DFT results

According to r²SCAN + a Boltzmann size-effect model, hcp Ca (P63/mmc) ((0001) top surface, current in that plane and perpendicular to [11-20], single crystal with fully diffuse surfaces) (remark: not checked against measurements) has a line resistivity at 295 K (5 nm CD, aspect ratio 1) of 41.8 micro-ohm cm, a line resistivity at 295 K (10 nm CD, aspect ratio 1) of 25.9 micro-ohm cm and a line resistivity at 295 K (20 nm CD, aspect ratio 1) of 17.5 micro-ohm cm. According to r²SCAN + a Boltzmann size-effect model, hexagonal ReB2 (P63/mmc) ((10-10) top surface, current along [-12-10], single crystal with fully diffuse surfaces) (remark: not checked against measurements; its bulk resistivity comes from a calculation that missed its lab check) has a line resistivity at 295 K (5 nm CD, aspect ratio 1) of 44.1 micro-ohm cm, a line resistivity at 295 K (10 nm CD, aspect ratio 1) of 28.3 micro-ohm cm and a line resistivity at 295 K (20 nm CD, aspect ratio 1) of 20.2 micro-ohm cm. At the r²SCAN + a Boltzmann size-effect model level, Cu$_2$Al$_3$ (P-3m1, #164) ((0001) single crystal, transport along [11-20], fully diffuse surface scattering (p = 0)) (remark: not checked against measurements; its bulk resistivity comes from a calculation that missed its lab check) shows a line resistivity at 295 K (5 nm CD, aspect ratio 1) of 35.3 micro-ohm cm, a line resistivity at 295 K (10 nm CD, aspect ratio 1) of 20.6 micro-ohm cm and a line resistivity at 295 K (20 nm CD, aspect ratio 1) of 13.2 micro-ohm cm. According to r²SCAN + a Boltzmann size-effect model, ZrAu$_3$ (Pmmn, #59) (top surface (101), transport within that plane at right angles to [010], monocrystalline, completely diffuse boundary scattering, cell chosen with a < b) (remark: not checked against measurements; its bulk resistivity comes from a calculation that missed its lab check) has a line resistivity at 295 K (5 nm CD, aspect ratio 1) of 83.7 micro-ohm cm, a line resistivity at 295 K (10 nm CD, aspect ratio 1) of 59.3 micro-ohm cm and a line resistivity at 295 K (20 nm CD, aspect ratio 1) of 47.6 micro-ohm cm. According to r²SCAN + a Boltzmann size-effect model, Li (Im-3m) ((001) top surface, current along [100], single crystal with fully diffuse surfaces) (remark: not checked against measurements) has a line resistivity at 295 K (5 nm CD, aspect ratio 1) of 24.6 micro-ohm cm, a line resistivity at 295 K (10 nm CD, aspect ratio 1) of 16.8 micro-ohm cm and a line resistivity at 295 K (20 nm CD, aspect ratio 1) of 13.1 micro-ohm cm. According to r²SCAN + a Boltzmann size-effect model, B2 ruthenium aluminide (Pm-3m, #221) (single-crystalline, (110) top surface, in-plane current with I ⟂ [001], specularity parameter p = 0 at all surfaces) (remark: not checked against measurements; its bulk resistivity comes from a calculation that missed its lab check) has a line resistivity at 295 K (5 nm CD, aspect ratio 1) of 18.3 micro-ohm cm, a line resistivity at 295 K (10 nm CD, aspect ratio 1) of 12.4 micro-ohm cm and a line resistivity at 295 K (20 nm CD, aspect ratio 1) of 9.41 micro-ohm cm. According to r²SCAN + a Boltzmann size-effect model, Al$_4$Ca (I4/mmm, #139) (single-crystalline, (110) top surface, in-plane current with I ⟂ [1-10], specularity parameter p = 0 at all surfaces) (remark: not checked against measurements; its bulk resistivity comes from a calculation that missed its lab check) has a line resistivity at 295 K (5 nm CD, aspect ratio 1) of 147 micro-ohm cm, a line resistivity at 295 K (10 nm CD, aspect ratio 1) of 96.7 micro-ohm cm and a line resistivity at 295 K (20 nm CD, aspect ratio 1) of 71.4 micro-ohm cm. According to PBEsol + a Boltzmann size-effect model, CaZn$_2$Al$_2$ (I4/mmm, #139) (no grain boundaries, completely diffuse surface scattering, orientation average) (remark: not checked against measurements; its bulk resistivity comes from a calculation that missed its lab check) has a line resistivity at 295 K (5 nm CD, aspect ratio 1) of 31.2 micro-ohm cm, a line resistivity at 295 K (10 nm CD, aspect ratio 1) of 19.7 micro-ohm cm, a line resistivity at 295 K (20 nm CD, aspect ratio 1) of 13.8 micro-ohm cm and a line resistivity at 295 K (50 nm CD, aspect ratio 1) of 10.4 micro-ohm cm. According to r²SCAN + a Boltzmann size-effect model, LiPd (P-6m2, #187) (single-crystalline, (10-11) top surface, in-plane current with I ⟂ [-12-10], specularity parameter p = 0 at all surfaces) (remark: not checked against measurements; its bulk resistivity comes from a calculation that missed its lab check) has a line resistivity at 295 K (5 nm CD, aspect ratio 1) of 64.0 micro-ohm cm, a line resistivity at 295 K (10 nm CD, aspect ratio 1) of 36.0 micro-ohm cm and a line resistivity at 295 K (20 nm CD, aspect ratio 1) of 21.7 micro-ohm cm. According to PBEsol + a Boltzmann size-effect model, hexagonal close-packed rhenium ((0001) single crystal, transport along [11-20], fully diffuse surface scattering (p = 0)) (remark: not checked against measurements; the lattice has imaginary phonons at 295 K in one or more functionals) has a line resistivity at 295 K (5 nm CD, aspect ratio 1) of 29.4 micro-ohm cm, a line resistivity at 295 K (10 nm CD, aspect ratio 1) of 21.5 micro-ohm cm and a line resistivity at 295 K (20 nm CD, aspect ratio 1) of 17.6 micro-ohm cm. According to r²SCAN + a Boltzmann size-effect model, CaCo$_2$Si$_2$ (I4/mmm, #139) ((110) single crystal, transport along [1-10], fully diffuse surface scattering (p = 0)) (remark: not checked against measurements; its bulk resistivity comes from a calculation that missed its lab check) has a line resistivity at 295 K (5 nm CD, aspect ratio 1) of 51.2 micro-ohm cm, a line resistivity at 295 K (10 nm CD, aspect ratio 1) of 32.6 micro-ohm cm and a line resistivity at 295 K (20 nm CD, aspect ratio 1) of 23.1 micro-ohm cm. At the r²SCAN + a Boltzmann size-effect model level, osmium (P6$_3$/mmc, #194) (single-crystalline, (10-10) top surface, in-plane current with I ⟂ [-12-10], specularity parameter p = 0 at all surfaces) (remark: not checked against measurements) shows a line resistivity at 295 K (5 nm CD, aspect ratio 1) of 10.2 micro-ohm cm, a line resistivity at 295 K (10 nm CD, aspect ratio 1) of 8.07 micro-ohm cm and a line resistivity at 295 K (20 nm CD, aspect ratio 1) of 6.91 micro-ohm cm.